DFT results

trigonal Cu2BaS2 (P-3m1) was studied in DFT (r2SCAN), where its electronic permittivity equals 8.32.